N2SiZn (No. 156); PBE (remark: without LO-TO splitting); highest-frequency Γ mode without LO–TO splitting: 986 1/cm